{"compound": "exchange reaction WO2Cl2(g) + SiF4(g) → WO2ClF(g) + SiClF3(g)", "method": "transition-state theory with Eckart tunneling on PW6B95-D3(BJ)//ωB97X-D3(BJ)", "remark": "not checked against measurements", "log10 of the rate constant in cm³ molecule⁻¹ s⁻¹ (100 °C, high-pressure limit)": -28.9, "log10 of the rate constant in cm³ molecule⁻¹ s⁻¹ (200 °C, high-pressure limit)": -25.9, "log10 of the rate constant in cm³ molecule⁻¹ s⁻¹ (300 °C, high-pressure limit)": -23.9, "log10 of the rate constant in cm³ molecule⁻¹ s⁻¹ (400 °C, high-pressure limit)": -22.5}
{"compound": "gas-phase ligand exchange Rh(hfac)(CO)2 + Zn(C2H5)2 → Rh(C2H5)(CO)2 + Zn(C2H5)(hfac)", "system": "hfac: hexafluoroacetylacetonate", "method": "transition-state theory with Eckart tunneling on r2SCAN-D4//ωB97X-D3(BJ)", "remark": "not checked against measurements", "log10 of the rate constant in cm³ molecule⁻¹ s⁻¹ (100 °C, high-pressure limit)": -16.6, "log10 of the rate constant in cm³ molecule⁻¹ s⁻¹ (200 °C, high-pressure limit)": -16.5, "log10 of the rate constant in cm³ molecule⁻¹ s⁻¹ (300 °C, high-pressure limit)": -16.4, "log10 of the rate constant in cm³ molecule⁻¹ s⁻¹ (400 °C, high-pressure limit)": -16.4}
{"compound": "gas-phase protolysis of the Ta–Cp bond in TaCp(CO)4 by HBr, giving TaBr(CO)4 + CpH", "method": "transition-state theory with Eckart tunneling on r2SCAN-D4//ωB97X-D3(BJ)", "remark": "the same calculation in ωB97M-V missed its lab check on rates", "log10 of the rate constant in cm³ molecule⁻¹ s⁻¹ (100 °C, high-pressure limit)": -31.7, "log10 of the rate constant in cm³ molecule⁻¹ s⁻¹ (200 °C, high-pressure limit)": -27.9, "log10 of the rate constant in cm³ molecule⁻¹ s⁻¹ (300 °C, high-pressure limit)": -25.4, "log10 of the rate constant in cm³ molecule⁻¹ s⁻¹ (400 °C, high-pressure limit)": -23.7}
{"compound": "gas-phase ligand exchange Ta((CH3)3CN)(N(CH3)2)3 + BH3 → TaH((CH3)3CN)(N(CH3)2)2 + BH2N(CH3)2", "method": "transition-state theory with Eckart tunneling on PBE0-D3(BJ)//ωB97X-D3(BJ)", "remark": "not checked against measurements; in ωB97M-V at 300 °C it's limited by collisions, so only an upper bound; overstated, as the saddle lies below the reactants", "log10 of the rate constant in cm³ molecule⁻¹ s⁻¹ (100 °C, high-pressure limit)": -9.2, "log10 of the rate constant in cm³ molecule⁻¹ s⁻¹ (200 °C, high-pressure limit)": -9.2, "log10 of the rate constant in cm³ molecule⁻¹ s⁻¹ (300 °C, high-pressure limit)": -9.1, "log10 of the rate constant in cm³ molecule⁻¹ s⁻¹ (400 °C, high-pressure limit)": -9.1}